monoclinic ZrO2 [P21/c], Sc on Zr's site next to a vacancy of O, in its lowest form at each charge by r2SCAN (remark: not checked against measurements) -> relaxation volume (charge 0) -1.3 Å³
cubic diamond (carbon), Sn_C-Mg_C, lowest-energy configuration for each charge state by r2SCAN -> relaxation volume (charge +1, Fermi level at the valence band top) 22.8 Å³, relaxation volume (charge +1, Fermi level at the conduction band bottom) 23.6 Å³, slope of the formation energy with tensile biaxial strain in the (001) plane (charge +1, Fermi level at the valence band top, minimum over orientations) -1174 meV/%, slope of the formation energy with tensile biaxial strain in the (001) plane (charge +1, Fermi level at the valence band top, maximum over orientations) -1128 meV/%, slope of the formation energy with tensile strain under uniaxial stress along [110] (charge +1, Fermi level at the valence band top, minimum over orientations) -754 meV/%, slope of the formation energy with tensile strain under uniaxial stress along [110] (charge +1, Fermi level at the valence band top, maximum over orientations) -404 meV/%
2H-aluminum nitride, Hf_Al-Be_Al, lowest-energy configuration for each charge state by r2SCAN (remark: not checked against measurements) -> relaxation volume (charge +1, Fermi level at the valence band top) 6.1 Å³, relaxation volume (charge +1, Fermi level at the conduction band bottom) 12.8 Å³, slope of the formation energy with tensile biaxial strain in the (001) plane (charge +1, Fermi level at the valence band top) -36 meV/%, slope of the formation energy with tensile strain under uniaxial stress along [100] (charge +1, Fermi level at the valence band top, minimum over orientations) -15 meV/%, slope of the formation energy with tensile strain under uniaxial stress along [100] (charge +1, Fermi level at the valence band top, maximum over orientations) -11 meV/%
4H-SiC [P63mc], S on C's site next to interstitial O, in its lowest form at each charge by r2SCAN (remark: not checked against measurements) -> relaxation volume (charge 0) 18.3 Å³, slope of the formation energy with tensile biaxial strain in the (001) plane (charge 0) -482 meV/%, slope of the formation energy with tensile strain under uniaxial stress along [100] (charge 0, minimum over orientations) -207 meV/%, slope of the formation energy with tensile strain under uniaxial stress along [100] (charge 0, maximum over orientations) -165 meV/%
wurtzite zinc(II) oxide [P6_3mc, no. 186], Pd_i, in the most stable geometry along its diffusion pathway by HSE06 (remark: a rival form or path lies close; not checked against measurements) -> relaxation volume (charge +1, Fermi level at the valence band top) 19.2 Å³, relaxation volume (charge +1, Fermi level at the conduction band bottom) 21.8 Å³
β-gallium(III) oxide, Zn_Ga-C_O, lowest-energy configuration for each charge state by r2SCAN (remark: the pair may not be bound; not checked against measurements) -> relaxation volume (charge -1, Fermi level at the valence band top) 9.0 Å³, relaxation volume (charge -1, Fermi level at the conduction band bottom) 1.8 Å³, slope of the formation energy with tensile biaxial strain in the (001) plane (charge -1, Fermi level at the valence band top) -303 meV/%, slope of the formation energy with tensile strain under uniaxial stress along [100] (charge -1, Fermi level at the valence band top) -111 meV/%
diamond cubic Si [Fd-3m], Al on Si's site next to Se on Si's site, in its lowest form at each charge by r2SCAN -> relaxation volume (charge 0) 8.8 Å³, slope of the formation energy with tensile biaxial strain in the (001) plane (charge 0) -67 meV/%, slope of the formation energy with tensile strain under uniaxial stress along [110] (charge 0, minimum over orientations) -50 meV/%, slope of the formation energy with tensile strain under uniaxial stress along [110] (charge 0, maximum over orientations) -13 meV/%
alpha-Al2O3 [R-3c], Cl on O's site next to N on O's site, in its lowest form at each charge by r2SCAN (remark: not checked against measurements) -> relaxation volume (charge +2, Fermi level at the valence band top) 14.8 Å³, relaxation volume (charge +2, Fermi level at the conduction band bottom) 30.7 Å³, slope of the formation energy with tensile biaxial strain in the (001) plane (charge +2, Fermi level at the valence band top) -249 meV/%, slope of the formation energy with tensile strain under uniaxial stress along [100] (charge +2, Fermi level at the valence band top, minimum over orientations) -113 meV/%, slope of the formation energy with tensile strain under uniaxial stress along [100] (charge +2, Fermi level at the valence band top, maximum over orientations) -57 meV/%
alpha-quartz SiO2 [P3221], C on Si's site next to Zr on Si's site, in its lowest form at each charge by DD-r2SCAN (remark: not checked against measurements) -> relaxation volume (charge 0) -4.2 Å³, slope of the formation energy with tensile biaxial strain in the (001) plane (charge 0) 9 meV/%, slope of the formation energy with tensile strain under uniaxial stress along [100] (charge 0, minimum over orientations) -46 meV/%, slope of the formation energy with tensile strain under uniaxial stress along [100] (charge 0, maximum over orientations) 88 meV/%
zircon-type ZrSiO4, Ga_i, in the most stable geometry along its diffusion pathway by HSE06 (remark: not checked against measurements) -> relaxation volume (charge +3, Fermi level at the valence band top) 11.4 Å³, relaxation volume (charge +3, Fermi level at the conduction band bottom) 24.7 Å³
MgO [Fm-3m], B on Mg's site next to Li on Mg's site, in its lowest form at each charge by HSE06 (remark: not checked against measurements) -> relaxation volume (charge +1, Fermi level at the valence band top) 1.8 Å³, relaxation volume (charge +1, Fermi level at the conduction band bottom) 12.2 Å³
HZO [Pc, no. 7], v_Zr-Ta_Hf, atomically ordered alloy, global-minimum geometry for each charge state q by HSE06 (remark: not checked against measurements) -> relaxation volume (charge -3, Fermi level at the valence band top) 6.2 Å³, relaxation volume (charge -3, Fermi level at the conduction band bottom) 1.0 Å³, slope of the formation energy with tensile biaxial strain in the (001) plane (charge -3, Fermi level at the valence band top) -62 meV/%, slope of the formation energy with tensile strain under uniaxial stress along [100] (charge -3, Fermi level at the valence band top) 47 meV/%